| Crystal | Space group | Theory | Result |
|---|---|---|---|
| orthorhombic Ba6MgZn5 | Cmmm, #65 | r²SCAN | unscreened plasma energy of free electrons 3.91 eV; least unscreened plasma energy over polarisations 3.72 eV; lowest plasmon 8.26 eV; plasmonic quality −ε1/ε2 at 633 nm 0.16; sunlight absorbed by an opaque piece 37 %; daylight through a 10 nm film 33 % |
| tetragonal Ag2FePt5 | I4/mmm, #139 | r²SCAN | unscreened plasma energy of free electrons 4.46 eV; least unscreened plasma energy over polarisations 3.89 eV; plasmonic quality −ε1/ε2 at 633 nm 0.44; sunlight absorbed by an opaque piece 31 %; daylight through a 10 nm film 16 %; width of hyperbolic range 0.00 eV |
| orthorhombic B8CaTh | Cmmm, #65 | r²SCAN | unscreened plasma energy of free electrons 3.38 eV; least unscreened plasma energy over polarisations 2.79 eV; lowest plasmon 17.80 eV; sunlight absorbed by an opaque piece 54 %; daylight through a 10 nm film 44 %; width of hyperbolic range 0.00 eV |
| trigonal Au2Ga2SnSr | P-3m1, #164 | r²SCAN | unscreened plasma energy of free electrons 6.38 eV; least unscreened plasma energy over polarisations 3.33 eV; lowest plasmon 12.00 eV; plasmonic quality −ε1/ε2 at 633 nm 0.80; sunlight absorbed by an opaque piece 27 %; daylight through a 10 nm film 24 % |